With transition-state theory on r2SCAN+rVV10, we obtain for the reaction [C5H6O2]H* + Hf(NEtMe)4 → [C5H6O2]Hf(NEtMe)3* + HNEtMe (Hf(NEtMe)4 = tetrakis(ethylmethylamido)hafnium) at a full inhibitor layer of acetylacetone (enol) (bound by Hacac → C5H7O2* + ½ H2; 2.5 per nm²), less one molecule per cell, on bare Ru(0001) (1.57 nm² cell, gas at 10 Pa) (remark: not checked against measurements; with estimated vibrations) a log10(r_net / s⁻¹) per site at 150 °C, competing reactions neglected of 4.1, a log10(r_net / s⁻¹) per site at 250 °C, competing reactions neglected of 3.8 and a log10(r_net / s⁻¹) per site at 350 °C, competing reactions neglected of 2.4.

Calculations on the reaction O-H* + WF6 → O-WF5* + HF on methylated amorphous SiO2 (a model of SiOCH), with 2.8 Si-CH3 and 1.4 OH per nm² (1.45 nm² cell, gas at 10 Pa) with transition-state theory on HSE06-D3(BJ)//r2SCAN+rVV10 (remark: r2SCAN+rVV10 missed its lab check on sticking probabilities; one patch of a glass that a learned potential made; the slab may have a lower form) yield a log10(r_net / s⁻¹) per site at 150 °C, competing reactions neglected of -5.7, a log10(r_net / s⁻¹) per site at 250 °C, competing reactions neglected of -4.7, a log10(r_net / s⁻¹) per site at 350 °C, competing reactions neglected of -4.0 and a log10(r_net / s⁻¹) per site at 450 °C, competing reactions neglected of -3.5.